Simulation summary

Sc2CI2 in P-3m1 / rev-vdW-DF2 / atomic volume: 22.9 A^3/atom